crystal  system  method  remark  FS segregation energy with the solute in its most stable site on either fracture surface, substitutional site in bulk Ru as zero (negative = bound) [eV]
cobalt at the Σ7 (0001) twist grain boundary in hexagonal close-packed ruthenium  one solute atom per 1.33 nm²  r²SCAN  not checked against measurements  -0.41